Simulation summary

PbI2 (P-62m) was studied in r²SCAN, of the electrons alone, where its double refraction equals 0.070 and its optical index n equals 2.903. When PbI2 (P-3m1) is measured, the refractive index is 2.7.
YGaGeO5 (#55) was studied in an optimally tuned hybrid (PBE-based, with a spin-orbit correction), where its calculated energy difference ΔEg between the smallest direct and fundamental band gaps using the optimally tuned (OT) hybrid equals 0.01 eV.
MgRuB4 (#65) was studied in r²SCAN, where its formation enthalpy equals -0.24 eV atom⁻¹.
Within Boltzmann equation in r²SCAN, CaPtO3 (#63) (temperature: 300) is found to have an orientationally averaged κ_lat at 300 K from r2SCAN of 26.6 W/(m K).
Within r²SCAN, from the Fermi surface, Cs2Cd6As5 (#139) is found to have a ⟨ωp⟩ of 1.61 eV.
Within r²SCAN, MoPd3Cu2H (#25) is found to have an average volume per atom of 12.4 Å3/atom.
Ti2O3(CNO)2 (#12) was studied in r²SCAN+rVV10, where its static εr equals 23.5.
Within r²SCAN+U, Ca2CoMnO6 (R-3) is found to have a site magnetic moment (max.) of 2.62 μB, a magnetization of 0.45 T and an energy of the lowest non-ferromagnetic order relative to the ferromagnetic state of 2 meV per magnetic atom.
TlLu2Te6 (#139) was studied in r²SCAN, for the best-conducting or the mean polarisation, where its lowest plasmon energy ħω_p (highest-conductivity or averaged polarization) equals 16.67 eV.
Within r²SCAN, SnICl (Pnma) is found to have an ε∞ of 6.61.
C4H3ON (#2) was studied in r²SCAN+rVV10, where its chain binding energy equals 123 meV/Å.
Within r²SCAN, ScCuAsI (#164) (remark: without LO-TO splitting) is found to have a highest Γ-point phonon frequency of 277 1/cm.
Within r²SCAN+rVV10, for the best-conducting or the mean polarisation, CoSe2Cl2 (#10) is found to have a lowest plasmon energy ħω_p (highest-conductivity or averaged polarization) of 22.11 eV.
MgPd6BBi (F-43m) was studied in a learned potential, quasi-harmonic to first order, on a structure that the potential relaxed and DFT didn't, where its αc (300 K, MLIP) equals 12.1 10⁻⁶/K.
Within r²SCAN, TlClO2 (#63) is found to have a calculated density of 5.81 g/cm^3, an energy above the convex hull of competing phases of 409 meV atom⁻¹ and an E_coh of 2.49 eV atom⁻¹.
Within r²SCAN with independent particles and HSE06's gap, at long wavelengths, Hg2Ge2O5 (#5) is found to have an independent-particle birefringence Δn in the long-wavelength limit of 0.337 and a long-wavelength refractive index (IPA) of 1.96.
BiGaO3 (#6) was studied in r²SCAN, of the electrons alone, where its optical index n equals 2.256 and its double refraction equals 0.254.
Within the Wannier-Mott model (on r²SCAN's masses and permittivity), CsIn2AsS2 (#115) is found to have an exciton Bohr radius (Wannier-Mott model) of 23.6 Å and a Wannier-Mott exciton binding energy of 0.050 eV.
Within r²SCAN, Rb2InCrBr6 (#2) is found to have a formation enthalpy of -1.40 eV atom⁻¹.
paraelectric SbSI (Pnma) was studied in r²SCAN+rVV10, where its me* equals 0.39 mₑ.
Within HSE06, KGaS2 (#166) is found to have a calculated bandgap of 2.54 eV.
Within r²SCAN+rVV10, Sr3Ni7Si4 (#194) is found to have a calculated density of 5.48 g/cm^3, an energy above the convex hull of competing phases of 20 meV atom⁻¹, an E_coh of 4.76 eV atom⁻¹ and a total DOS at the Fermi energy of 0.50 per eV per atom.
LiSbSe2 (C2/c) was studied in r²SCAN+rVV10, where its magnetic moment equals 0.00 Bohr magnetons per atom.
Within GW (G₀W₀@r²SCAN), AcTaO4 (#36) is found to have a calculated bandgap of 5.26 eV.